clean (001)-oriented monoclinic HfO2 surface, C atom (in C6H15O3Si; bonded to 2 H, O and C; C-O 1.45 Å, C-C 1.51 Å; one of 2 alike) of reacted Si(OEt)4 (split into C6H15O3Si (on Hf and O) and C2H5O (on Hf)), at a coverage of 0.95/nm²
functional: HSE06 ΔSCF on r2SCAN+rVV10 geometries
remark: not checked against measurements; the surface is metastable, as it has a lower form; other products may be lower
shift in C 1s binding energy relative to C bonded to 2 H, O and C in gas-phase Si(OEt)4 (TEOS): 0.70 eV

Si, zinc-chromium pair (Zn_Si–Cr_i), spin magnetic moments of 4 and 5 μB in charge states 0 and -1, respectively
functional: HSE06 hybrid DFT
ΔQ (0/-1): 1.36 amu^½ Å
largest shift in atomic position between the relaxed 0 and -1 charge states: 0.09 angstrom

clean hexagonal La2O3(0001) surface, reaction La* + BF3(g) → [1 B in La's place]* + LaF3(g) at a top La atom (originally bonded to 6 O), 1.20 nm² surface cell
functional: RPBE//r2SCAN+rVV10
remark: not checked against measurements
energy change of the conversion reaction: 0.59 eV

bixbyite Y2O3, titanium hopping between interstitial positions, path: the lowest for long-range travel, charge +2
functional: HSE06 hybrid DFT
remark: the supercell may bias an open shell's anisotropy; not checked against measurements
minimum ∂E_m/∂ε_biax over orientations, (001) plane, tensile strain positive: -95 meV/%
highest slope of migration energy vs. tensile biaxial strain in the (001) plane among hop orientations: 19 meV/%
min. dE_m/dε over orientations (uniaxial stress ∥ [110], tensile ε > 0): -98 meV/%
largest (most positive) strain coefficient of the migration energy among orientations, under uniaxial tension along [110]: 71 meV/%

hydroxylated anatase TiO2(001), with 4.7 terminal OH per nm², C atom (in C6H6N; bonded to H and 2 C; one of 5 alike) of the adsorbed product of the step OH* + aniline → NHPh* + H2O, coverage 0.78 per nm²
functional: PBEsol ΔSCF on r2SCAN+rVV10 geometries
remark: not checked against measurements; the real surface's full reconstruction is left out; the product may have lower forms
core-level C 1s binding-energy shift (relative to C bonded to H and 2 C in gaseous aniline, C-C 1.39 to 1.40 Å): -0.64 eV

dissociation of aqueous [La(C3H3O4)(H2O)8]²⁺ into [La(C3H2O4)(H2O)8]⁺ and H⁺, ligand, in any protonation state: malonate
functional: PBE0-D3(BJ)/SMD//B3LYP-D4 with 12 explicit outer waters
remark: the same calculation in ωB97M-V/SMD missed its lab check; the method's mean absolute error on like measurements is 2.2 log units
dissociation constant (pKa, 25 °C): -1.8

ordered In0.5Al0.5P [P-4m2], chlorine replacing phosphorus, μ_i = μ_i(pure element) for every species
functional: rev-vdW-DF2 with HSE06 band edges
remark: not checked against measurements
defect formation energy E^f for a mid-gap Fermi level: 0.54 eV
stable charge state q at midgap E_F: 0.00 e

extra O atom at an interstitial site near the amorphous HfO2/amorphous InGaZn4O7 interface, a-HfO2, 0.1 Å from interface 2, 1 O (q = +2) or 2 Hf + 1 In (q = -2) neighbors, E_F at a-InGaZn4O7 VBM, chemical potential from the O2 molecule
functional: HSE06 hybrid DFT
remark: one site in one model; not checked against measurements
formation energy (q = +2): -1.93 eV
formation energy (q = +1): -0.98 eV
formation energy (q = 0): 0.74 eV